Simulation summary

Compound; Space group; Case; Theory; Remark; Result
L12 Pd3Cu; -; -; MEAM (force field); -; atomic volume 14 Å3/atom
SnS; P212121; (010) surface, 8.9 Å film; HSE06 hybrid DFT; -; specific surface energy 0.2 J/m^2
Ir2Cu3; R-3m, no. 166; (10-11) surface plane, 4.6 Å film; HISS; -; workfunction 4.8 eV
PdAu2In6; Immm; -; PET-MAD-S 1.6 (machine-learned potential); -; bulk modulus B_0 68 GPa
YTaIr2Sb2; Pmn21, no. 31; -; r²SCAN+rVV10; -; calculated bandgap energy 1.0 eV
TaNb2MoS8; P-6m2, no. 187; v_S[0] defect (site 4 of 4), 48-atom cell, from the pure elements; r²SCAN+D3(BJ); doubtful; formation energy E_f 3.0 eV
Ta2Nb2Ru; C2/m, no. 12; -; HISS; -; calculated bandgap energy 0.0 eV
MgCd2Zn4S7; Cm, no. 8; As_S defect (site 6 of 7), 1 in 14; r2SCAN meta-GGA; -; substitution energy 2.8 eV
ScRhCu2; P4/mmm, no. 123; Fe_Rh defect, 1 in 8; DFT (PBEsol); doubtful; substitution energy 1.8 eV
Au8AgIn2; Immm; (001) surface, 11.8 Å film; WC; -; density of states N(E) averaged over approximately E_F ± 0.2 eV 0.328 states/eV per atom
HT-TiPtGe; Pnma, no. 62; (010) surface plane, 3.9 Å film; r²SCAN+SOC; doubtful: it includes the strain energy of another functional's geometry; specific surface energy 1.8 J/m^2
HfWSi; Pnma; (100) surface, 3.4 Å film; r2SCAN meta-GGA; -; workfunction 3.4 eV
MgCo5Ga4; P4/mmm; -; DFT (PBEsol); -; "unit cell dimension a 2.865 Å; lattice parameter c 14.35 Å; ρ_calc 8.425 g/cm3; average nearest-neighbor distance 2.447 Å; minimum nearest-neighbour distance 2.398 Å"
ZrTi2MoGe8; C222; -; r2SCAN meta-GGA; -; atomic volume 16 Å3/atom
TaNb2WC3; R3m; neutral Ta vacancy, 28-atom cell; MS1; -; density of states N(E) averaged over approximately E_F ± 0.4 eV 0.418 states/eV per atom
ZrCuGa; P-6m2, no. 187; (11-20) surface plane, 6.2 Å film; DFT (PBEsol); -; density of states N(E) averaged over approximately E_F ± 0.2 eV 0.823 states/eV per atom